First-principles data

transition-state theory on r2SCAN+rVV10 (no better than guessing on published processes) run on clean Ru(0001) surface versus an a-HfO₂ surface with 6.7 OH groups per nm², initial uptake of (cyclopentadienyl)tris(dimethylamido)hafnium after the inhibitor thiophene (100 Pa; a full layer wherever it stays), precursor supplied at 10 Pa (remark: this method missed its lab check on sticking probabilities; first steps on ideal surfaces, not a film's selectivity; one patch of a glass that a learned potential made; this approach missed its lab check on selectivity; uptake on Ru(0001) is rough) finished: log10(R_Ru(0001)/R_HfO₂) for uptake at 150 °C = -5.9, log10(R_Ru(0001)/R_HfO₂) for uptake at 250 °C = -6.9, log10(R_Ru(0001)/R_HfO₂) for uptake at 350 °C = -7.5